DFT results

## C on O's site near the interface of amorphous SiO2 on β-Ga2O3(-201), 3.2 Å inside β-phase Ga2O3 from interface #1
DFT (r2SCAN) results
remark: one site in one model; shallow levels aren't counted; includes a wider rearrangement of the stack; its depth differs with its charge
preferred charge state for Fermi level at VBM (β-Ga2O3): 6 e
stable defect charge with Fermi energy at the conduction band bottom of β-Ga2O3: -2 e

## W on Ga's site near the interface of amorphous Al2O3 on β-Ga2O3(-201), 7.0 Å inside β-phase Ga2O3 from interface #1
HISS results
remark: one site in one model; shallow levels aren't counted
preferred charge state for Fermi level at VBM (β-Ga2O3): 3 e
stable defect charge with Fermi energy at the conduction band bottom of β-Ga2O3: 0.00 e